First-principles data

1. BaAgVTe3 [P21/m, no. 11]: DFT-r2SCAN electronic DOS in a window of about ±0.4 eV centered on the Fermi energy 0.370 states/eV per atom, degree of spin polarisation around EF 72.66 %, maximum local spin moment 2.304 Bohr magnetons
2. SrCuO2 [Cmcm], Sc substituting for Sr, 1 in 8: r2SCAN+SOC electronic DOS in a window of about ±0.4 eV centered on the Fermi energy 0.219 states/eV per atom
3. Hf2In4Ga [P4/mbm, no. 127], neutral Ga interstitial, 28-atom supercell: DFT-PBEsol electronic DOS in a window of about ±0.4 eV centered on the Fermi energy 0.413 states/eV per atom
4. Ge3Si7C2 [Cm]: MN12-SX electronic DOS in a window of about ±0.4 eV centered on the Fermi energy 0.020 states/eV per atom
5. Hf6O [R-3], neutral O vacancy, 28-atom cell: DFT-PBEsol electronic DOS in a window of about ±0.4 eV centered on the Fermi energy 0.680 states/eV per atom
6. TiNi7 [P-6m2]: BEEF-vdW electronic DOS in a window of about ±0.4 eV centered on the Fermi energy 1.388 states/eV per atom, degree of spin polarisation around EF -23.08 %, maximum local spin moment 0.331 Bohr magnetons
7. Fe3Pt4Cu [P4/mmm, no. 123]: LDA (VWN) electronic DOS in a window of about ±0.4 eV centered on the Fermi energy 0.846 states/eV per atom, degree of spin polarisation around EF -14.33 %, maximum local spin moment 2.800 Bohr magnetons
8. CaAuAl2 [Cmcm, no. 63], Al-site Pb, 1/16 substitution: DFT-PBEsol electronic DOS in a window of about ±0.4 eV centered on the Fermi energy 0.303 states/eV per atom
9. Ti4N2PSb [P-6m2], neutral Ti-on-Sb antisite, 32-atom cell: DFT-HSE06 electronic DOS in a window of about ±0.4 eV centered on the Fermi energy 0.404 states/eV per atom
10. Hf3ZrCN2 [R3m], O substituting for N (next to 6 Hf), 1 in 8: DFT-HSE06 electronic DOS in a window of about ±0.4 eV centered on the Fermi energy 0.376 states/eV per atom
11. SrMg2Zn2 [I4/mmm], neutral N interstitial, 25-atom cell: r2SCAN+SOC electronic DOS in a window of about ±0.4 eV centered on the Fermi energy 0.534 states/eV per atom
12. VFe4Al3 [P4/mmm], Sn substituting for Al (site 2 of 2), 1 in 12: DFT-r2SCAN electronic DOS in a window of about ±0.4 eV centered on the Fermi energy 0.539 states/eV per atom, maximum local spin moment 2.353 Bohr magnetons